DFT results

| Crystal | Symmetry | Case | Method | Calculated Eg [eV] | measured |
|---|---|---|---|---|---|
| Ba2AuBi | Fm-3m | - | HISS+SOC | 0.64 | - |
| CuPt-ordered InGaP2 | R3m | +3% biaxial strain in the (10-10) plane, other dimensions held | HSE06 | 1.07 | unstrained InGaP2 (R3m): band gap = 1.8 eV (spontaneously ordered sample, approximate value) |
| ordered Sr0.5Ca0.5O | No. 123 | P = 2 GPa | HSE06 | 4.92 | - |
| bixbyite Ga2O3 | - | - | M08-HX | 7.90 | Ga2O3 (β, C2/m): band gap = 4.8 eV (298 K) |
| SrYCd4 | No. 119 | - | HSE06 | 0.00 | - |
| NbS2IBr | No. 2 | - | HSE06+D3 | 2.36 | - |
| LaLuTa2O8 | No. 5 | - | SG4 | 3.93 | - |
| W3Si4 | No. 139 | - | rSCAN | 0.00 | - |
| C2Cl4S2 | No. 14 | P = 3 GPa | HSE06+D3(BJ) | 4.12 | - |
| Cu3Zn | No. 194 | - | HSE06 | 0.00 | - |
| KBiSSe | No. 160 | - | mTASK | 2.50 | - |
| SrSc2O4 | No. 11 | - | r2SCAN0 | 6.76 | - |